First-principles data

At the DFT-r2SCAN level, Cs₂HfO₃ (Cmcm) shows an E_form of -2.70 eV/atom.